r²SCAN+rVV10 predicts that MgIn2S4 [Fd-3m] has a κL along a at 300 K (BTE, r2SCAN) of 7.03 W/(m·K), a lattice contribution to the thermal conductivity along b at 300 K (Boltzmann transport, r2SCAN meta-GGA) of 7.03 W/(m·K), a r2SCAN BTE lattice thermal conductivity along c at 300 K of 7.03 W/(m·K), a phonon mean free path at which the normalized cumulative κL reaches 0.5 (BTE with r2SCAN, T = 300 K) of 140.2 nm, an average LTC at 300 K excluding isotope scattering, from r2SCAN Boltzmann transport calculations of 7.05 W/(m·K) and a four-phonon contribution to the total scattering rate of heat-carrying phonons at 300 K (BTE, r2SCAN) of 8.2 %.
r²SCAN with the gap of HSE06, with independent particles gives rocksalt ZnS a thin-film extinction coefficient (k) at λ = 633 nm of 0.00 and a refractive index n of the film at 633 nm of 2.97.
r²SCAN predicts that a (331) slab of Heusler Ru2MnGa [Fm-3m] has a surface energy σ of 2.66 J/m2.
HSE predicts that Cu2CdSiSe2S2 [Pmn2_1] has a formation energy from the elements of -0.58 eV/atom.
r²SCAN+U, with HSE06's ε∞ gives Cu4Mg2V6O21 [P1] a low-frequency dielectric constant of 8.2.
HSE predicts that Ga4GeSb2Se [I-42m] has a lattice thermal conductivity along the most conductive direction at 300 K from the Boltzmann transport equation with HSE06 of 8.59 W/(m·K).
r²SCAN+rVV10, with independent particles predicts that Ca4LaTe5 [I4/m] has a thin-film extinction coefficient (k) at λ = 193 nm of 1.94 and a refractive index n of the film at 193 nm of 1.89.
Experiment gives Cu2ZnGeS4 (phase not stated) an electronic permittivity of 6.3 (Sellmeier extrapolation to infinite wavelength, spectroscopic ellipsometry). HSE predicts that stannite Cu2ZnGeS4 has an optical permittivity ε_opt of 6.46, a lowest optical phonon frequency at Γ of 82 1/cm and a highest phonon frequency at Γ with the non-analytical term correction of 405 1/cm.
r²SCAN gives the (011) surface of LaGeH [Pnma] a surface energy σ of 1.01 J/m2.
r²SCAN+rVV10 gives Li2SiS3 [Cmc2_1] a bulk modulus of 41 GPa.
Boltzmann equation in the hybrid HSE06 gives delafossite CuRhO2 [R-3m] (temperature: 300) an average lattice thermal conductivity at 300 K from the Boltzmann transport equation (HSE06) of 109.32 W/(m·K), a HSE06 Boltzmann-transport lattice thermal conductivity κl along the poorest-conducting direction at 300 K of 99.69 W/(m·K), an anisotropy factor κ_lat(max)/κ_lat(min) at T = 300 K from the BTE with the HSE06 hybrid functional of 1.14, an avg. phonon linewidth/frequency (300 K, BTE, HSE06) of 0.34 % and a fractional contribution of the wave-like channel to κph at T = 300 K (BTE, HSE06 force constants) of 0.07 %.
r²SCAN gives NbCo2B [P2_1/c] a formation energy from the elements of -0.38 eV/atom.